{"formula": "Sr2HfTiO6", "sg": "P4/mmm", "case": "at 3 gigapascals", "xc": "r2SCAN", "remark": "doubtful", "electron effective mass [m₀]": 0.70}
{"formula": "Ba2HfZrO6", "sg": "Fm-3m", "case": "+1% biaxial strain in the (001) plane", "xc": "LDA", "electron effective mass [m₀]": 0.46}
{"formula": "KLiBi2O6", "sg": "R32", "case": "in the unit cell of KLiNb2O6", "xc": "PBE", "electron effective mass [m₀]": 0.68}
{"formula": "berlinite (aluminium phosphate)", "xc": "PBEsol", "electron effective mass [m₀]": 0.51}
{"formula": "In2Ga6TeSe7", "sg": "P3m1", "case": "[1-100], [0001] shear strain component = +5.4%", "xc": "PBE+D3(BJ)", "electron effective mass [m₀]": 0.08}
{"formula": "Sr2HfZrO6", "sg": "C2/m", "xc": "r2SCAN", "electron effective mass [m₀]": 0.62}
{"formula": "Al8P5As3", "sg": "Pm", "xc": "PBEsol", "remark": "doubtful", "electron effective mass [m₀]": 0.34}
{"formula": "Pb2HfTiO6", "sg": "I4mm", "xc": "PBEsol", "remark": "doubtful", "electron effective mass [m₀]": 0.85}